HSE gives NaTc2Br8 (P-1, No. 2) a calculated smallest direct gap of 1.17 eV.

HSE predicts that NaMnVO4 (Pnma, No. 62) has a calculated smallest direct gap of 3.60 eV.

HSE gives RbCuIn2Br8 (R-3, No. 148) a calculated smallest direct gap of 2.58 eV and a calculated E_g (with SOC) of 2.54 eV.

r²SCAN gives NaTl3Zn2F8 (P-3m1) a calculated smallest direct gap of 4.31 eV and a calculated E_g (with SOC) of 4.10 eV.

HSE predicts that K2FeVS4 (Fddd) has a calculated smallest direct gap of 2.12 eV.

HSE predicts that C14H12N2O2 (P2_1/c, No. 14) has a calculated smallest direct gap of 2.86 eV and a calculated E_g (with SOC) of 2.83 eV.

HSE predicts that C3H6BiN9O (P2_1/c, No. 14) has a calculated smallest direct gap of 3.75 eV, a calculated E_g (with SOC) of 3.02 eV and a calculated minimum vertical band gap in the presence of SOC of 3.11 eV.

GW (G0W0 from HSE06) predicts that Al6C3N2 (R-3m, No. 166) has a calculated smallest direct gap of 1.89 eV, a VBM quasiparticle weight Z of 0.80 and a quasiparticle weight at the conduction band minimum of 0.82.

HSE gives NaCaAsO4 (Pnma, No. 62) a calculated smallest direct gap of 5.71 eV and a calculated E_g (with SOC) of 5.71 eV.

HSE predicts that huntite-type TbAl3(BO3)4 (remark: 4f levels left out) has a calculated smallest direct gap of 7.48 eV.

HSE gives Li3Np3TiS8 (R-3m, No. 166) a calculated smallest direct gap of 0.37 eV.

r2SCAN+rVV10 gives Rb2TaNiS4 (Fddd) a calculated smallest direct gap of 0.68 eV and a calculated E_g (with SOC) of 0.60 eV.

HSE predicts that Ba2ScAlTe5 (Cmc2_1, No. 36) has a calculated smallest direct gap of 1.82 eV, a calculated E_g (with SOC) of 1.38 eV and a calculated minimum vertical band gap in the presence of SOC of 1.54 eV.

r²SCAN gives Bi2SnF8 (C2/m, No. 12) a calculated smallest direct gap of 4.80 eV and a calculated E_g (with SOC) of 3.83 eV.

r²SCAN predicts that Li3Mg2TaO6 (C2/m) has a calculated smallest direct gap of 5.02 eV and a calculated E_g (with SOC) of 4.84 eV.

HSE gives CsBaMnS4 (P2_1/m, No. 11) a calculated smallest direct gap of 1.30 eV.